Simulation summary

hexagonal GaN, substitutional Be impurity at the Ga site (Be<sub>Ga</sub>), C3v-symmetric defect, net charge -1 by PBEsol at r2SCAN's lattice → average distance between the defect Be atom and 4 neighboring N atoms 1.825 Å